First-principles data

| crystal | case | method | remark | ΔE vs. wurtzite (B4) [meV per formula unit] |
|---|---|---|---|---|
| Mg-Ti codoped zincblende GaN with 4.17% and 4.17% of the cations replaced, respectively | stress-free, one quasi-random Ga44Mg2Ti2N48 cell | HSE06 on r²SCAN+rVV10 geometries | not checked against measurements | 30.4 |
| Zn-Si codoped zincblende AlN with 25% and 25% of the cations replaced, respectively | stress-free, one quasi-random Al24Zn12Si12N48 cell | r2SCAN meta-GGA | not checked against measurements | 14.1 |
| zinc blende ZnO with uncompensated vacancies on 6.25% of the O sites | stress-free, Zn48O45 cell | r²SCAN+rVV10 | not checked against measurements | 16.9 |
| beryllium-substituted bulk GaN in the graphite-like hexagonal phase (sheets held planar, 6.25% of cations substituted, compensated by removing 2.08% of the nitrogen) | stress-free, one quasi-random Ga45Be3N47 cell | r²SCAN+rVV10 | not checked against measurements | 445.9 |
| sphalerite-structure GaN:Y (33.3 at.% of cations) | stress-free, one quasi-random Ga32Y16N48 cell | DFT-LDA | not checked against measurements | 68.6 |
| Al<sub>0.75</sub>Sc<sub>0.25</sub>N, layered hexagonal, buckling suppressed by constraint, Si dopant on 12.5% and compensating V<sub>cation</sub> on 4.17% of cation sites | stress-free, one quasi-random Al28Sc12Si6N48 cell | DFT-LDA | not checked against measurements | 118.4 |
| GaN:In (25 cat%), layered hexagonal structure with the layers fixed flat | stress-free, one quasi-random Ga36In12N48 cell | r2SCAN meta-GGA | not checked against measurements | 444.8 |
| sphalerite-structure AlN:Sc (25 at.% of cations) | stress-free, one quasi-random Al36Sc12N48 cell | r2SCAN meta-GGA | not checked against measurements | 64.5 |
| layered hexagonal (held flat) AlN with Er on 25% of the cation sites | stress-free, one quasi-random Al36Er12N48 cell | HSE06 on r²SCAN+rVV10 geometries | not checked against measurements | 225.5 |
| zinc blende AlN | stress-free | DFT-LDA | not checked against measurements | 45.1 |
| rocksalt-structured Al<sub>0.83</sub>Sc<sub>0.17</sub>N with substitutional Gd at a cation fraction of 4.17% | stress-free, one quasi-random Al38Sc8Gd2N48 cell | DFT-LDA | the same calculation in r2SCAN+rVV10 missed its lab check | 163.7 |
| rock-salt GaN co-doped with 2.08 at.% Li and 4.17 at.% Zr (cation basis) | stress-free, one quasi-random Ga45Zr2LiN48 cell | DFT (PBEsol) | the same calculation in r2SCAN+rVV10 missed its lab check | 738.1 |